Calculated properties

Sr2CrN3 in P-1, #2, neutral V_{Sr}, 2i site at (0.34, 0.56, 0.3), Sr-rich conditions by DFT-r2SCAN => formation energy without structural relaxation 4.64 eV, variation of the total magnetic moment 2 Bohr magnetons
chalcopyrite ZnGeAs2 in I-42d, neutral As vacancy, As-rich by DFT-r2SCAN => formation energy without structural relaxation 2.93 eV